Calculated properties

DFT (PBEsol) predicts that neutral V(Li) in cubic LiPdGa₂ (Fm3̄m) (vs. pure elements, 32 atoms/cell) has an E_form of 0.6 eV.
DFT (LDA) predicts that orthorhombic MoW₂Sn₆ (C222) has a ΔEf of 0.3 eV per atom.
DFT (PBE) gives neutral Se(Te) in a sheet of PbSnSe₂Te (35 atoms/cell) a distance between the outermost atomic planes of 7.696 Å, a mean radial shift ⟨Δr⟩ of the defect's first neighbours (negative if inward) of -0.073 Å and a largest host-atom relaxation distance of 0.074 Å.
DFT (PBE) predicts that a neutral Ni-on-Se antisite in NiSbSe (P213) (24-atom cell, from the pure elements) (remark: doubtful: it includes the strain energy of another functional's geometry) has an E_form of 1.6 eV.
DFT (PBEsol) gives Si substituting for N in InBNSb (P3m1) (under -1.2% of biaxial strain in the (0001) plane (on the ordered crystal's own axes), 25% Si) a lattice constant a of 3.555 Å, a lattice constant c of 6.394 Å, a mean dopant–nearest-neighbour distance of 1.946 Å and a change in average atomic volume of 4.031 %.
vdW-DF-C09 gives Si(Ga) (next to 1 As and 3 P) in trigonal Ga₂AlP₂As (P3m1) (1 out of 8) a calculated widest gap in the density of states around EF of 1.080 eV and a calculated energy separation between the highest filled and lowest empty states of 0.000 eV.
PBE+U predicts that the (001) face of rutile (TiO₂) (film thickness 4.4 Å) (remark: doubtful: it includes the strain energy of another functional's geometry) has a specific surface energy of 2.0 J/m^2. Experimentally, TiO2 (rutile, P42/mnm) has a mean surface energy of 2.2 J/m² (anhydrous surface).
DFT (PBE) predicts that orthorhombic Hf₃TiO₈ (Immm) has a ΔEf of -3.4 eV per atom.